At the DFT-HSE06 level, CuNiO2 (I4122) shows a formation energy of -0.79 eV per atom.